Simulation summary

When a 2D sheet of P1 S4 Sc1 is calculated with r2SCAN, the EA is 4.53 eV. We ran r2SCAN on the (001) surface of ZnSi2O5 (Cmcm) (4.9 Å film) and found that its EA is 4.01 eV. When the (112̄0) face of At1 Co1 O6 Ra1 (P312) (thickness t = 10.4 Å) is calculated with r²SCAN+rVV10, the EA is 5.17 eV. When the (100) face of potassium sodium niobium oxide (K₂NaNbO₄) (I4̄) (thickness t = 14.3 Å) is calculated with r2SCAN, the EA is 1.90 eV. When the (0001) face of yttrium lutetium oxide (YLuO₃) (R3̄) (thickness t = 5.0 Å) is calculated with PBEsol, the EA is 1.25 eV. We ran r2SCAN on the (11-20) surface of In2Ga2BAs5 (R3m) (8.0 Å film) and found that its EA is 4.05 eV. When the (100) face of zircon GdVO₄ (thickness t = 3.6 Å) is calculated with HSE06, the EA is 3.18 eV. We ran HSEsol on a sheet of W2S3Se (P21/m) (2 layers) and found that its EA is 3.56 eV. We ran r²SCAN+D3(BJ) on a 2D sheet of zirconium molybdenum selenide (ZrMoSe₄) (Cm) (number of layers: 1) and found that its EA is 5.63 eV. When a 2D sheet of Hf3 S8 Te2 Zr2 is calculated with r²SCAN+SOC, the EA is 5.02 eV. We ran HSE06 on the (112̄0) face of As1 Ca1 Mg2 Sb1 (P3m1) (thickness t = 6.7 Å) and found that its EA is 3.35 eV. We ran HSE06 on the (0001) face of C3 Co1 N3 Sr3 (P6₃/m) (thickness t = 8.0 Å) and found that its EA is 1.59 eV. When the (112̄0) face of rubidium lithium tin chloride (RbLiSnCl₆) (P312) (thickness t = 9.7 Å) is calculated with HSE12, the EA is 4.62 eV. We ran LDA on the (100) face of sodium aluminum iodide (NaAlI₄) (I4̄) (thickness t = 17.8 Å) and found that its EA is 3.06 eV. When the (100) face of Al1 Ba1 F1 Si1 (P4/nmm) (thickness t = 16.8 Å) is calculated with HISS, the EA is 3.12 eV. When a sheet of MoSSe (Pmmn) (2 layers) is calculated with r²SCAN+D3(BJ)-ATM, the EA is 4.23 eV. We ran HSE06 on the (112̄0) face of barium hafnium arsenide (BaHfAs₂) (R3̄m) (thickness t = 8.0 Å) and found that its EA is 2.85 eV. When the Si_Br× defect in a sheet of Ac2 Br2 Si1 (periodic cell with 35 atoms) is calculated with HSE06 (remark: doubtful), the EA is 3.75 eV. We ran r2SCAN on the (110) face of titanium tin sulfide (TiSnS₄) (Imma) (thickness t = 5.0 Å) and found that its EA is 5.08 eV. When the (110) surface of Sr2Nb2O7 (C2/m) (16.9 Å film) is calculated with r²SCAN+D3(BJ), the EA is 2.08 eV. When the (110) face of cadmium tin telluride (CdSn₄Te₅) (I4/mmm) (thickness t = 9.4 Å) is calculated with r2SCAN, the EA is 4.05 eV. When the (112̄0) face of Cd1 Se2 Te1 Zn2 (P3m1) (thickness t = 4.2 Å) is calculated with rev-vdW-DF2, the EA is 3.42 eV. When the (010) face of Se1 Sn1 Te1 (Pnma) (thickness t = 8.0 Å) is calculated with PBEsol, the EA is 4.49 eV. When the (001) surface of KHSe3 (P-1) (12.6 Å film) is calculated with HSEsol, the EA is 3.62 eV.